With collision-limit rate theory on PW6B95-D3(BJ)//ωB97X-D3(BJ), we obtain for gas-phase NiCl2 + (CH3)2NNH2 ⟶ Ni(CH3N(CH3)NH)Cl + HCl (remark: the same calculation in ωB97M-V missed its lab check on rates; no saddle was found, and the real rate may be far lower; a ground state's spin is unsure; the pair may be trapped as a complex) a log10 of an upper bound on the rate constant in cm³ molecule⁻¹ s⁻¹ (100 °C, high-pressure limit) of -15.0, a log10 of an upper bound on the rate constant in cm³ molecule⁻¹ s⁻¹ (200 °C, high-pressure limit) of -13.8, a log10 of an upper bound on the rate constant in cm³ molecule⁻¹ s⁻¹ (300 °C, high-pressure limit) of -13.0 and a log10 of an upper bound on the rate constant in cm³ molecule⁻¹ s⁻¹ (400 °C, high-pressure limit) of -12.4.
With collision-limit rate theory on PW6B95-D3(BJ)//ωB97X-D3(BJ), we obtain for WH3(O)Cl + BH3 → WH4(O) + BH2Cl (gas-phase ligand exchange) (remark: not checked against measurements; no saddle was found, and the real rate may be far lower; the pair may be trapped as a complex) a log10 of an upper bound on the rate constant in cm³ molecule⁻¹ s⁻¹ (100 °C, high-pressure limit) of -21.8, a log10 of an upper bound on the rate constant in cm³ molecule⁻¹ s⁻¹ (200 °C, high-pressure limit) of -19.0, a log10 of an upper bound on the rate constant in cm³ molecule⁻¹ s⁻¹ (300 °C, high-pressure limit) of -17.1 and a log10 of an upper bound on the rate constant in cm³ molecule⁻¹ s⁻¹ (400 °C, high-pressure limit) of -15.8.
With collision-limit rate theory on PBE0-D3(BJ)//ωB97X-D3(BJ) (ωB97X-V for some structures), we obtain for the protolytic ligand substitution of MoCl5(g) with CH3C(O)OH(g) that produces Mo(CH3C(O)O)Cl4(g) and releases HCl(g) (remark: the same calculation in ωB97M-V missed its lab check on rates; no saddle was found, and the real rate may be far lower) a log10 of an upper bound on the rate constant in cm³ molecule⁻¹ s⁻¹ (100 °C, high-pressure limit) of -9.6, a log10 of an upper bound on the rate constant in cm³ molecule⁻¹ s⁻¹ (200 °C, high-pressure limit) of -9.8, a log10 of an upper bound on the rate constant in cm³ molecule⁻¹ s⁻¹ (300 °C, high-pressure limit) of -9.9 and a log10 of an upper bound on the rate constant in cm³ molecule⁻¹ s⁻¹ (400 °C, high-pressure limit) of -10.1.
With collision-limit rate theory on PBE0-D3(BJ)//ωB97X-D3(BJ), we obtain for the protonolysis reaction MoH(O)2I(g) + H2(g) → MoH2(O)2(g) + HI(g) (remark: the same calculation in ωB97M-V missed its lab check on rates; no saddle was found, and the real rate may be far lower) a log10 of an upper bound on the rate constant in cm³ molecule⁻¹ s⁻¹ (100 °C, high-pressure limit) of -28.2, a log10 of an upper bound on the rate constant in cm³ molecule⁻¹ s⁻¹ (200 °C, high-pressure limit) of -24.0, a log10 of an upper bound on the rate constant in cm³ molecule⁻¹ s⁻¹ (300 °C, high-pressure limit) of -21.3 and a log10 of an upper bound on the rate constant in cm³ molecule⁻¹ s⁻¹ (400 °C, high-pressure limit) of -19.5.
With collision-limit rate theory on CCSD(T)//ωB97X-D3(BJ), we obtain for NiHCl + AlH3 → NiH2 + AlH2Cl (gas-phase ligand exchange) (remark: not checked against measurements; no saddle was found, and the real rate may be far lower; a large T1 diagnostic; a ground state's spin is unsure; the pair may be trapped as a complex) a log10 of an upper bound on the rate constant in cm³ molecule⁻¹ s⁻¹ (100 °C, high-pressure limit) of -9.4, a log10 of an upper bound on the rate constant in cm³ molecule⁻¹ s⁻¹ (200 °C, high-pressure limit) of -9.3, a log10 of an upper bound on the rate constant in cm³ molecule⁻¹ s⁻¹ (300 °C, high-pressure limit) of -9.3 and a log10 of an upper bound on the rate constant in cm³ molecule⁻¹ s⁻¹ (400 °C, high-pressure limit) of -9.3.
With collision-limit rate theory on ωB97M-V//ωB97X-D3(BJ), we obtain for the protonolysis reaction Hf(NH2)2Cl2(g) + NH3(g) → Hf(NH2)3Cl(g) + HCl(g) (remark: this method missed its lab check on rates; no saddle was found, and the real rate may be far lower) a log10 of an upper bound on the rate constant in cm³ molecule⁻¹ s⁻¹ (100 °C, high-pressure limit) of -22.6, a log10 of an upper bound on the rate constant in cm³ molecule⁻¹ s⁻¹ (200 °C, high-pressure limit) of -19.7, a log10 of an upper bound on the rate constant in cm³ molecule⁻¹ s⁻¹ (300 °C, high-pressure limit) of -17.8 and a log10 of an upper bound on the rate constant in cm³ molecule⁻¹ s⁻¹ (400 °C, high-pressure limit) of -16.5.
Calculations on the gas-phase ligand exchange InCl3 + Al(N(CH3)2)3 → In(N(CH3)2)Cl2 + Al(N(CH3)2)2Cl with collision-limit rate theory on ωB97M-V//ωB97X-D3(BJ) (remark: not checked against measurements; no saddle was found, and the real rate may be far lower; the pair may be trapped as a complex) yield a log10 of an upper bound on the rate constant in cm³ molecule⁻¹ s⁻¹ (100 °C, high-pressure limit) of -9.8, a log10 of an upper bound on the rate constant in cm³ molecule⁻¹ s⁻¹ (200 °C, high-pressure limit) of -9.7, a log10 of an upper bound on the rate constant in cm³ molecule⁻¹ s⁻¹ (300 °C, high-pressure limit) of -9.6 and a log10 of an upper bound on the rate constant in cm³ molecule⁻¹ s⁻¹ (400 °C, high-pressure limit) of -9.6.
Calculations on the protonolysis reaction Al(CH3O)Cl2(g) + CH3OH(g) → Al(CH3O)2Cl(g) + HCl(g) with collision-limit rate theory on PBE0-D3(BJ)//ωB97X-D3(BJ) (remark: the same calculation in ωB97M-V missed its lab check on rates; no saddle was found, and the real rate may be far lower; the pair may be trapped as a complex) yield a log10 of an upper bound on the rate constant in cm³ molecule⁻¹ s⁻¹ (100 °C, high-pressure limit) of -14.0, a log10 of an upper bound on the rate constant in cm³ molecule⁻¹ s⁻¹ (200 °C, high-pressure limit) of -13.3, a log10 of an upper bound on the rate constant in cm³ molecule⁻¹ s⁻¹ (300 °C, high-pressure limit) of -12.8 and a log10 of an upper bound on the rate constant in cm³ molecule⁻¹ s⁻¹ (400 °C, high-pressure limit) of -12.5.
Calculations on the gas-phase protolysis Ni(acac)2 + CH3CH(CH3)OH → Ni(CH3CH(CH3)O)(acac) + Hacac (Hacac: acetylacetone (enol), acac: acetylacetonate) with collision-limit rate theory on PBE0-D3(BJ)//ωB97X-D3(BJ) (remark: the same calculation in ωB97M-V missed its lab check on rates; no saddle was found, and the real rate may be far lower; a ground state's spin is unsure) yield a log10 of an upper bound on the rate constant in cm³ molecule⁻¹ s⁻¹ (100 °C, high-pressure limit) of -22.6, a log10 of an upper bound on the rate constant in cm³ molecule⁻¹ s⁻¹ (200 °C, high-pressure limit) of -19.7, a log10 of an upper bound on the rate constant in cm³ molecule⁻¹ s⁻¹ (300 °C, high-pressure limit) of -17.8 and a log10 of an upper bound on the rate constant in cm³ molecule⁻¹ s⁻¹ (400 °C, high-pressure limit) of -16.5.
Calculations on the protonolysis reaction Mo(NH2)3Cl2(g) + NH3(g) → Mo(NH2)4Cl(g) + HCl(g) with collision-limit rate theory on PW6B95-D3(BJ)//ωB97X-D3(BJ) (remark: the same calculation in ωB97M-V missed its lab check on rates; no saddle was found, and the real rate may be far lower; a second search found a slower path, over a saddle) yield a log10 of an upper bound on the rate constant in cm³ molecule⁻¹ s⁻¹ (100 °C, high-pressure limit) of -19.9, a log10 of an upper bound on the rate constant in cm³ molecule⁻¹ s⁻¹ (200 °C, high-pressure limit) of -17.4, a log10 of an upper bound on the rate constant in cm³ molecule⁻¹ s⁻¹ (300 °C, high-pressure limit) of -15.8 and a log10 of an upper bound on the rate constant in cm³ molecule⁻¹ s⁻¹ (400 °C, high-pressure limit) of -14.6.
Calculations on Ta(CH3O)5 + Zn(C2H5)2 → Ta(C2H5)(CH3O)4 + Zn(C2H5)(CH3O) (gas-phase ligand exchange) with collision-limit rate theory on r²SCAN-D4//ωB97X-D3(BJ) (remark: not checked against measurements; no saddle was found, and the real rate may be far lower) yield a log10 of an upper bound on the rate constant in cm³ molecule⁻¹ s⁻¹ (100 °C, high-pressure limit) of -19.4, a log10 of an upper bound on the rate constant in cm³ molecule⁻¹ s⁻¹ (200 °C, high-pressure limit) of -17.2, a log10 of an upper bound on the rate constant in cm³ molecule⁻¹ s⁻¹ (300 °C, high-pressure limit) of -15.7 and a log10 of an upper bound on the rate constant in cm³ molecule⁻¹ s⁻¹ (400 °C, high-pressure limit) of -14.6.
Calculations on the protonolysis reaction TiH3Br(g) + H2(g) → TiH4(g) + HBr(g) with collision-limit rate theory on r²SCAN-D4//ωB97X-D3(BJ) (remark: the same calculation in ωB97M-V missed its lab check on rates; no saddle was found, and the real rate may be far lower) yield a log10 of an upper bound on the rate constant in cm³ molecule⁻¹ s⁻¹ (100 °C, high-pressure limit) of -38.8, a log10 of an upper bound on the rate constant in cm³ molecule⁻¹ s⁻¹ (200 °C, high-pressure limit) of -32.5, a log10 of an upper bound on the rate constant in cm³ molecule⁻¹ s⁻¹ (300 °C, high-pressure limit) of -28.4 and a log10 of an upper bound on the rate constant in cm³ molecule⁻¹ s⁻¹ (400 °C, high-pressure limit) of -25.5.
Calculations on the gas-phase ligand exchange ZrCl4 + In(CH3)3 → Zr(CH3)Cl3 + In(CH3)2Cl with collision-limit rate theory on ωB97M-V//ωB97X-D3(BJ) (remark: not checked against measurements; no saddle was found, and the real rate may be far lower) yield a log10 of an upper bound on the rate constant in cm³ molecule⁻¹ s⁻¹ (100 °C, high-pressure limit) of -12.1, a log10 of an upper bound on the rate constant in cm³ molecule⁻¹ s⁻¹ (200 °C, high-pressure limit) of -11.4, a log10 of an upper bound on the rate constant in cm³ molecule⁻¹ s⁻¹ (300 °C, high-pressure limit) of -10.9 and a log10 of an upper bound on the rate constant in cm³ molecule⁻¹ s⁻¹ (400 °C, high-pressure limit) of -10.6.
Calculations on the gas-phase ligand exchange Ti(CH3)3I + Al(CH3)3 → Ti(CH3)4 + Al(CH3)2I with collision-limit rate theory on PBE0-D3(BJ)//ωB97X-D3(BJ) (remark: not checked against measurements; no saddle was found, and the real rate may be far lower) yield a log10 of an upper bound on the rate constant in cm³ molecule⁻¹ s⁻¹ (100 °C, high-pressure limit) of -13.4, a log10 of an upper bound on the rate constant in cm³ molecule⁻¹ s⁻¹ (200 °C, high-pressure limit) of -12.5, a log10 of an upper bound on the rate constant in cm³ molecule⁻¹ s⁻¹ (300 °C, high-pressure limit) of -11.9 and a log10 of an upper bound on the rate constant in cm³ molecule⁻¹ s⁻¹ (400 °C, high-pressure limit) of -11.5.
Calculations on the protonolysis reaction HfH3I(g) + H2(g) → HfH4(g) + HI(g) with collision-limit rate theory on PW6B95-D3(BJ)//ωB97X-D3(BJ) (remark: the same calculation in ωB97M-V missed its lab check on rates; no saddle was found, and the real rate may be far lower) yield a log10 of an upper bound on the rate constant in cm³ molecule⁻¹ s⁻¹ (100 °C, high-pressure limit) of -36.4, a log10 of an upper bound on the rate constant in cm³ molecule⁻¹ s⁻¹ (200 °C, high-pressure limit) of -30.6, a log10 of an upper bound on the rate constant in cm³ molecule⁻¹ s⁻¹ (300 °C, high-pressure limit) of -26.9 and a log10 of an upper bound on the rate constant in cm³ molecule⁻¹ s⁻¹ (400 °C, high-pressure limit) of -24.2.
With collision-limit rate theory on PW6B95-D3(BJ)//ωB97X-D3(BJ), we obtain for the gas-phase protolysis SnCl2 + H2O2 → Sn(OOH)Cl + HCl (remark: the same calculation in ωB97M-V missed its lab check on rates; no saddle was found, and the real rate may be far lower; a second search found a slower path, over a saddle) a log10 of an upper bound on the rate constant in cm³ molecule⁻¹ s⁻¹ (100 °C, high-pressure limit) of -17.4, a log10 of an upper bound on the rate constant in cm³ molecule⁻¹ s⁻¹ (200 °C, high-pressure limit) of -15.9, a log10 of an upper bound on the rate constant in cm³ molecule⁻¹ s⁻¹ (300 °C, high-pressure limit) of -14.8 and a log10 of an upper bound on the rate constant in cm³ molecule⁻¹ s⁻¹ (400 °C, high-pressure limit) of -14.0.
With collision-limit rate theory on ωB97M-V//ωB97X-D3(BJ), we obtain for WH2(O)Cl2 + BH3 → WH3(O)Cl + BH2Cl (gas-phase ligand exchange) (remark: not checked against measurements; no saddle was found, and the real rate may be far lower) a log10 of an upper bound on the rate constant in cm³ molecule⁻¹ s⁻¹ (100 °C, high-pressure limit) of -9.3, a log10 of an upper bound on the rate constant in cm³ molecule⁻¹ s⁻¹ (200 °C, high-pressure limit) of -9.2, a log10 of an upper bound on the rate constant in cm³ molecule⁻¹ s⁻¹ (300 °C, high-pressure limit) of -9.2 and a log10 of an upper bound on the rate constant in cm³ molecule⁻¹ s⁻¹ (400 °C, high-pressure limit) of -9.2.
With collision-limit rate theory on PBE0-D3(BJ)//ωB97X-D3(BJ), we obtain for the protonolysis reaction Zr(NH2)F3(g) + NH3(g) → Zr(NH2)2F2(g) + HF(g) (remark: the same calculation in ωB97M-V missed its lab check on rates; no saddle was found, and the real rate may be far lower) a log10 of an upper bound on the rate constant in cm³ molecule⁻¹ s⁻¹ (100 °C, high-pressure limit) of -25.0, a log10 of an upper bound on the rate constant in cm³ molecule⁻¹ s⁻¹ (200 °C, high-pressure limit) of -21.6, a log10 of an upper bound on the rate constant in cm³ molecule⁻¹ s⁻¹ (300 °C, high-pressure limit) of -19.4 and a log10 of an upper bound on the rate constant in cm³ molecule⁻¹ s⁻¹ (400 °C, high-pressure limit) of -17.8.
Calculations on the gas-phase protolysis Rh(Me-amd)(CO)2 + HBr → RhBr(CO)2 + HMe-amd (HMe-amd: N,N'-dimethylacetamidine, Me-amd: N,N'-dimethylacetamidinate) with collision-limit rate theory on PBE0-D3(BJ)//ωB97X-D3(BJ) (remark: the same calculation in ωB97M-V missed its lab check on rates; no saddle was found, and the real rate may be far lower; the pair may be trapped as a complex) yield a log10 of an upper bound on the rate constant in cm³ molecule⁻¹ s⁻¹ (100 °C, high-pressure limit) of -10.5, a log10 of an upper bound on the rate constant in cm³ molecule⁻¹ s⁻¹ (200 °C, high-pressure limit) of -9.8, a log10 of an upper bound on the rate constant in cm³ molecule⁻¹ s⁻¹ (300 °C, high-pressure limit) of -9.6 and a log10 of an upper bound on the rate constant in cm³ molecule⁻¹ s⁻¹ (400 °C, high-pressure limit) of -9.5.
Calculations on the gas-phase protolysis Zr(NH2)2Cl2 + NH3 → Zr(NH2)3Cl + HCl with collision-limit rate theory on PBE0-D3(BJ)//ωB97X-D3(BJ) (remark: the same calculation in ωB97M-V missed its lab check on rates; no saddle was found, and the real rate may be far lower) yield a log10 of an upper bound on the rate constant in cm³ molecule⁻¹ s⁻¹ (100 °C, high-pressure limit) of -23.4, a log10 of an upper bound on the rate constant in cm³ molecule⁻¹ s⁻¹ (200 °C, high-pressure limit) of -20.4, a log10 of an upper bound on the rate constant in cm³ molecule⁻¹ s⁻¹ (300 °C, high-pressure limit) of -18.4 and a log10 of an upper bound on the rate constant in cm³ molecule⁻¹ s⁻¹ (400 °C, high-pressure limit) of -17.0.
Calculations on the gas-phase ligand exchange TiHCpCl2 + AlH3 → TiH2CpCl + AlH2Cl with collision-limit rate theory on CCSD(T)//ωB97X-D3(BJ) (remark: not checked against measurements; no saddle was found, and the real rate may be far lower; the pair may be trapped as a complex) yield a log10 of an upper bound on the rate constant in cm³ molecule⁻¹ s⁻¹ (100 °C, high-pressure limit) of -13.0, a log10 of an upper bound on the rate constant in cm³ molecule⁻¹ s⁻¹ (200 °C, high-pressure limit) of -12.0, a log10 of an upper bound on the rate constant in cm³ molecule⁻¹ s⁻¹ (300 °C, high-pressure limit) of -11.3 and a log10 of an upper bound on the rate constant in cm³ molecule⁻¹ s⁻¹ (400 °C, high-pressure limit) of -10.8.
Calculations on the gas-phase protolysis Al(CH3)2Cl + CH3CH2OH → Al(CH3CH2O)(CH3)2 + HCl with collision-limit rate theory on ωB97M-V//ωB97X-D3(BJ) (remark: this method missed its lab check on rates; no saddle was found, and the real rate may be far lower) yield a log10 of an upper bound on the rate constant in cm³ molecule⁻¹ s⁻¹ (100 °C, high-pressure limit) of -14.2, a log10 of an upper bound on the rate constant in cm³ molecule⁻¹ s⁻¹ (200 °C, high-pressure limit) of -13.4, a log10 of an upper bound on the rate constant in cm³ molecule⁻¹ s⁻¹ (300 °C, high-pressure limit) of -12.8 and a log10 of an upper bound on the rate constant in cm³ molecule⁻¹ s⁻¹ (400 °C, high-pressure limit) of -12.5.
Calculations on the gas-phase ligand exchange HfF4 + Ga(CH3)3 → Hf(CH3)F3 + Ga(CH3)2F with collision-limit rate theory on ωB97M-V//ωB97X-D3(BJ) (remark: not checked against measurements; no saddle was found, and the real rate may be far lower) yield a log10 of an upper bound on the rate constant in cm³ molecule⁻¹ s⁻¹ (100 °C, high-pressure limit) of -19.8, a log10 of an upper bound on the rate constant in cm³ molecule⁻¹ s⁻¹ (200 °C, high-pressure limit) of -17.3, a log10 of an upper bound on the rate constant in cm³ molecule⁻¹ s⁻¹ (300 °C, high-pressure limit) of -15.7 and a log10 of an upper bound on the rate constant in cm³ molecule⁻¹ s⁻¹ (400 °C, high-pressure limit) of -14.5.
With collision-limit rate theory on PBE0-D3(BJ)//ωB97X-D3(BJ), we obtain for the protonolysis reaction Nb(NH2)3Cl2(g) + NH3(g) → Nb(NH2)4Cl(g) + HCl(g) (remark: the same calculation in ωB97M-V missed its lab check on rates; no saddle was found, and the real rate may be far lower; a second search found a slower path, over a saddle) a log10 of an upper bound on the rate constant in cm³ molecule⁻¹ s⁻¹ (100 °C, high-pressure limit) of -19.4, a log10 of an upper bound on the rate constant in cm³ molecule⁻¹ s⁻¹ (200 °C, high-pressure limit) of -17.4, a log10 of an upper bound on the rate constant in cm³ molecule⁻¹ s⁻¹ (300 °C, high-pressure limit) of -16.0 and a log10 of an upper bound on the rate constant in cm³ molecule⁻¹ s⁻¹ (400 °C, high-pressure limit) of -15.0.
With collision-limit rate theory on PW6B95-D3(BJ)//ωB97X-D3(BJ), we obtain for the reaction of Ti(CH3CH(CH3)O)4 with Al(CH3)3 in the gas phase to give Ti(CH3CH(CH3)O)3(CH3) and Al(CH3CH(CH3)O)(CH3)2 (remark: not checked against measurements; no saddle was found, and the real rate may be far lower; the pair may be trapped as a complex) a log10 of an upper bound on the rate constant in cm³ molecule⁻¹ s⁻¹ (100 °C, high-pressure limit) of -10.3, a log10 of an upper bound on the rate constant in cm³ molecule⁻¹ s⁻¹ (200 °C, high-pressure limit) of -10.0, a log10 of an upper bound on the rate constant in cm³ molecule⁻¹ s⁻¹ (300 °C, high-pressure limit) of -9.7 and a log10 of an upper bound on the rate constant in cm³ molecule⁻¹ s⁻¹ (400 °C, high-pressure limit) of -9.6.
Calculations on the protonolysis reaction ScCl3(g) + CH3OH(g) → Sc(CH3O)Cl2(g) + HCl(g) with collision-limit rate theory on ωB97M-V//ωB97X-D3(BJ) (remark: this method missed its lab check on rates; no saddle was found, and the real rate may be far lower; the pair may be trapped as a complex) yield a log10 of an upper bound on the rate constant in cm³ molecule⁻¹ s⁻¹ (100 °C, high-pressure limit) of -10.8, a log10 of an upper bound on the rate constant in cm³ molecule⁻¹ s⁻¹ (200 °C, high-pressure limit) of -10.6, a log10 of an upper bound on the rate constant in cm³ molecule⁻¹ s⁻¹ (300 °C, high-pressure limit) of -10.4 and a log10 of an upper bound on the rate constant in cm³ molecule⁻¹ s⁻¹ (400 °C, high-pressure limit) of -10.3.
Calculations on the protonolysis reaction WH3Br2(g) + H2(g) → WH4Br(g) + HBr(g) with collision-limit rate theory on CCSD(T)//ωB97X-D3(BJ) (remark: the same calculation in ωB97M-V missed its lab check on rates; no saddle was found, and the real rate may be far lower; strong spin-orbit coupling is left out) yield a log10 of an upper bound on the rate constant in cm³ molecule⁻¹ s⁻¹ (100 °C, high-pressure limit) of -29.2, a log10 of an upper bound on the rate constant in cm³ molecule⁻¹ s⁻¹ (200 °C, high-pressure limit) of -24.6, a log10 of an upper bound on the rate constant in cm³ molecule⁻¹ s⁻¹ (300 °C, high-pressure limit) of -21.7 and a log10 of an upper bound on the rate constant in cm³ molecule⁻¹ s⁻¹ (400 °C, high-pressure limit) of -19.6.
Calculations on TaH(CH3O)4 + AlH3 → TaH2(CH3O)3 + AlH2(CH3O) (gas-phase ligand exchange) with collision-limit rate theory on PW6B95-D3(BJ)//ωB97X-D3(BJ) (remark: not checked against measurements; no saddle was found, and the real rate may be far lower; the pair may be trapped as a complex) yield a log10 of an upper bound on the rate constant in cm³ molecule⁻¹ s⁻¹ (100 °C, high-pressure limit) of -9.6, a log10 of an upper bound on the rate constant in cm³ molecule⁻¹ s⁻¹ (200 °C, high-pressure limit) of -9.4, a log10 of an upper bound on the rate constant in cm³ molecule⁻¹ s⁻¹ (300 °C, high-pressure limit) of -9.3 and a log10 of an upper bound on the rate constant in cm³ molecule⁻¹ s⁻¹ (400 °C, high-pressure limit) of -9.3.
With collision-limit rate theory on r²SCAN-D4//ωB97X-D3(BJ), we obtain for the gas-phase protolysis Ni(tmeda)Cl2 + (CH3)2NNH2 → Ni(CH3N(CH3)NH)(tmeda)Cl + HCl (tmeda: tetramethylethylenediamine) (remark: the same calculation in ωB97M-V missed its lab check on rates; no saddle was found, and the real rate may be far lower; a ground state's spin is unsure) a log10 of an upper bound on the rate constant in cm³ molecule⁻¹ s⁻¹ (100 °C, high-pressure limit) of -27.8, a log10 of an upper bound on the rate constant in cm³ molecule⁻¹ s⁻¹ (200 °C, high-pressure limit) of -24.3, a log10 of an upper bound on the rate constant in cm³ molecule⁻¹ s⁻¹ (300 °C, high-pressure limit) of -22.0 and a log10 of an upper bound on the rate constant in cm³ molecule⁻¹ s⁻¹ (400 °C, high-pressure limit) of -20.3.
Calculations on the protolytic ligand substitution of InF3(g) with (CH3)2NNH2(g) that produces In(CH3N(CH3)NH)F2(g) and releases HF(g) with collision-limit rate theory on PBE0-D3(BJ)//ωB97X-D3(BJ) (remark: the same calculation in ωB97M-V missed its lab check on rates; no saddle was found, and the real rate may be far lower; the pair may be trapped as a complex) yield a log10 of an upper bound on the rate constant in cm³ molecule⁻¹ s⁻¹ (100 °C, high-pressure limit) of -11.0, a log10 of an upper bound on the rate constant in cm³ molecule⁻¹ s⁻¹ (200 °C, high-pressure limit) of -10.9, a log10 of an upper bound on the rate constant in cm³ molecule⁻¹ s⁻¹ (300 °C, high-pressure limit) of -10.8 and a log10 of an upper bound on the rate constant in cm³ molecule⁻¹ s⁻¹ (400 °C, high-pressure limit) of -10.7.
With collision theory for hard spheres 5 Å across, we obtain for the gas-phase reaction of Ir(Me-amd)(CO) with SiH2Cl2 by oxidative addition to form Ir(Me-amd)(SiH2Cl)Cl(CO) (Me-amd: N,N'-dimethylacetamidinate) (remark: not checked against measurements; no saddle was found, and the real rate may be far lower; may be far slower at low pressure) a log10 of an upper bound on the rate constant in cm³ molecule⁻¹ s⁻¹ (100 °C, high-pressure limit) of -9.6, a log10 of an upper bound on the rate constant in cm³ molecule⁻¹ s⁻¹ (200 °C, high-pressure limit) of -9.5, a log10 of an upper bound on the rate constant in cm³ molecule⁻¹ s⁻¹ (300 °C, high-pressure limit) of -9.5 and a log10 of an upper bound on the rate constant in cm³ molecule⁻¹ s⁻¹ (400 °C, high-pressure limit) of -9.5.
With collision-limit rate theory on ωB97M-V//ωB97X-D3(BJ), we obtain for TaH3F2 + AlH3 → TaH4F + AlH2F (gas-phase ligand exchange) (remark: not checked against measurements; no saddle was found, and the real rate may be far lower; the pair may be trapped as a complex) a log10 of an upper bound on the rate constant in cm³ molecule⁻¹ s⁻¹ (100 °C, high-pressure limit) of -13.9, a log10 of an upper bound on the rate constant in cm³ molecule⁻¹ s⁻¹ (200 °C, high-pressure limit) of -12.6, a log10 of an upper bound on the rate constant in cm³ molecule⁻¹ s⁻¹ (300 °C, high-pressure limit) of -11.8 and a log10 of an upper bound on the rate constant in cm³ molecule⁻¹ s⁻¹ (400 °C, high-pressure limit) of -11.2.